First-principles data

According to r2SCAN+D3(BJ)-ATM, Ca6 Se8 Zr1 (Fm-3m, No. 225) has a mean clamped-ion dielectric constant of 5.350, a zero-frequency electronic refractive index (directional average) of 2.313 and a refractive index difference ne − no of 0.000.